Formula; Symmetry; Functional; Result
Nb2SiSe4; P21/c; r2SCAN+rVV10; "distance between the nearest silicon and selenium atoms 2.50 angstrom; distance between the nearest niobium and selenium atoms 2.64 angstrom"
NaPmBr4; P2/m; r2SCAN+rVV10; "distance between the nearest promethium and bromine atoms 2.83 angstrom; distance between the nearest sodium and bromine atoms 2.93 angstrom"
Ca2RhPtSn4; Amm2; DFT (r2SCAN); "distance between the nearest rhodium and tin atoms 2.73 angstrom; distance between the nearest platinum and tin atoms 2.78 angstrom; distance between the nearest calcium and rhodium atoms 3.02 angstrom; distance between the nearest calcium and platinum atoms 3.04 angstrom"
BiIn2WO8; Cmmm; DFT (r2SCAN); "distance between the nearest tungsten and oxygen atoms 1.93 angstrom; distance between the nearest bismuth and oxygen atoms 2.12 angstrom; distance between the nearest indium and oxygen atoms 2.13 angstrom"
Rh2ZnIn; P4/mmm; DFT (r2SCAN); "distance between the nearest rhodium and zinc atoms 2.63 angstrom; distance between the nearest rhodium and indium atoms 2.74 angstrom"
Ag2ZrSe3; P1; DFT (r2SCAN); "distance between the nearest silver and selenium atoms 2.59 angstrom; distance between the nearest zirconium and selenium atoms 2.66 angstrom"
Li6NBr3; P21/c; DFT (r2SCAN); "distance between the nearest lithium and nitrogen atoms 1.91 angstrom; distance between the nearest lithium and bromine atoms 2.61 angstrom"
cubic rubidium hexaiodotellurate(IV); -; r2SCAN+rVV10; "distance between the nearest tellurium and iodine atoms 2.93 angstrom; distance between the nearest rubidium and iodine atoms 4.09 angstrom"
Y2Pt3In5; Cmc21; DFT (r2SCAN); "distance between the nearest platinum and indium atoms 2.72 angstrom; distance between the nearest yttrium and platinum atoms 2.90 angstrom"
HfCuAs2; P4/nmm; DFT (r2SCAN); "distance between the nearest copper and arsenic atoms 2.52 angstrom; shortest As–As bond length 2.66 angstrom; distance between the nearest hafnium and arsenic atoms 2.79 angstrom"
Ba2CdRuO6; C2/m; DFT (r2SCAN); "distance between the nearest ruthenium and oxygen atoms 1.91 angstrom; distance between the nearest cadmium and oxygen atoms 2.24 angstrom; distance between the nearest barium and oxygen atoms 2.79 angstrom"
WRuB; C2/m; DFT (r2SCAN); "shortest B–B bond length 1.79 angstrom; distance between the nearest ruthenium and boron atoms 2.20 angstrom; distance between the nearest tungsten and boron atoms 2.28 angstrom"
K3Mn2PaSe6; C2/m; r2SCAN+rVV10; "distance between the nearest manganese and selenium atoms 2.76 angstrom; distance between the nearest protactinium and selenium atoms 2.79 angstrom; distance between the nearest potassium and selenium atoms 3.22 angstrom"
La6Si2Bi; Immm; DFT (r2SCAN); "shortest Si–Si bond length 2.42 angstrom; distance between the nearest lanthanum and silicon atoms 3.08 angstrom; distance between the nearest lanthanum and bismuth atoms 3.41 angstrom"
PbPu2Cl8; C2/m; r2SCAN+rVV10; "distance between the nearest plutonium and chlorine atoms 2.66 angstrom; distance between the nearest lead and chlorine atoms 2.78 angstrom"
FrNbOBr4; C2; r2SCAN+rVV10; "distance between the nearest niobium and oxygen atoms 1.75 angstrom; distance between the nearest niobium and bromine atoms 2.53 angstrom; distance between the nearest francium and bromine atoms 3.60 angstrom"
Cs3ZnSn4; Pmmn; DFT (r2SCAN); "distance between the nearest zinc and tin atoms 2.72 angstrom; distance between the nearest cesium and tin atoms 3.82 angstrom"
antimonic oxide; C2/c; DFT (r2SCAN); distance between the nearest antimony and oxygen atoms 1.90 angstrom
CuInZrTe2Se; Cmcm; r2SCAN+rVV10; "distance between the nearest copper and selenium atoms 2.44 angstrom; distance between the nearest copper and tellurium atoms 2.58 angstrom; distance between the nearest zirconium and selenium atoms 2.74 angstrom; distance between the nearest indium and selenium atoms 3.19 angstrom"
La2MnScSe6; P21/c; r2SCAN+rVV10; "distance between the nearest manganese and selenium atoms 2.49 angstrom; distance between the nearest scandium and selenium atoms 2.63 angstrom; distance between the nearest lanthanum and selenium atoms 3.00 angstrom"
La4SiPTe2; P2/m; r2SCAN+rVV10; "distance between the nearest lanthanum and phosphorus atoms 3.03 angstrom; distance between the nearest lanthanum and silicon atoms 3.03 angstrom; distance between the nearest lanthanum and tellurium atoms 3.28 angstrom"
V2Ru5Ir; Amm2; DFT (r2SCAN); "distance between the nearest vanadium and ruthenium atoms 2.62 angstrom; distance between the nearest vanadium and iridium atoms 2.63 angstrom"
LaPt2Ga2; I4/mmm; DFT (r2SCAN); "distance between the nearest platinum and gallium atoms 2.53 angstrom; distance between the nearest lanthanum and platinum atoms 3.32 angstrom"
C9H12N2O2S; P21; r2SCAN+rVV10; "distance between the nearest hydrogen and nitrogen atoms 1.02 angstrom; distance between the nearest carbon and hydrogen atoms 1.08 angstrom; shortest C–C bond length 1.39 angstrom; distance between the nearest oxygen and sulfur atoms 1.44 angstrom; distance between the nearest carbon and nitrogen atoms 1.47 angstrom"
MoC3OS2Cl7; Pc; r2SCAN+U+rVV10; "shortest C–C bond length 1.39 angstrom; distance between the nearest molybdenum and oxygen atoms 1.65 angstrom; distance between the nearest carbon and chlorine atoms 1.68 angstrom; distance between the nearest carbon and sulfur atoms 1.70 angstrom; distance between the nearest molybdenum and chlorine atoms 2.35 angstrom"
TiPd8Sn2; C2/m; DFT (r2SCAN); "distance between the nearest palladium and tin atoms 2.64 angstrom; distance between the nearest titanium and palladium atoms 2.67 angstrom; shortest Pd–Pd bond length 2.73 angstrom"
V6AuGa; C2/m; DFT (r2SCAN); "shortest V–V bond length 2.47 angstrom; distance between the nearest gold and gallium atoms 2.54 angstrom"
Sr3Fe2GaO9; P-3m1; r2SCAN+U; "distance between the nearest iron and oxygen atoms 1.88 angstrom; distance between the nearest gallium and oxygen atoms 1.96 angstrom; distance between the nearest strontium and oxygen atoms 2.71 angstrom"
Zr8O2N; P-3m1; DFT (r2SCAN); "distance between the nearest zirconium and oxygen atoms 2.08 angstrom; distance between the nearest zirconium and nitrogen atoms 2.24 angstrom"
SrZn2InGa; I4mm; DFT (r2SCAN); "distance between the nearest zinc and gallium atoms 2.57 angstrom; distance between the nearest indium and gallium atoms 2.72 angstrom; distance between the nearest strontium and gallium atoms 3.41 angstrom"
C14H14F2N2NiO10S2; P-1; r2SCAN+rVV10; "distance between the nearest hydrogen and oxygen atoms 0.97 angstrom; distance between the nearest hydrogen and carbon atoms 1.08 angstrom; distance between the nearest carbon and oxygen atoms 1.23 angstrom; distance between the nearest carbon and fluorine atoms 1.35 angstrom; distance between the nearest nitrogen and carbon atoms 1.36 angstrom; shortest C–C bond length 1.38 angstrom"
Sr2Pd4Zn3In; P-4m2; DFT (r2SCAN); "distance between the nearest palladium and zinc atoms 2.54 angstrom; distance between the nearest palladium and indium atoms 2.67 angstrom; distance between the nearest strontium and zinc atoms 3.32 angstrom"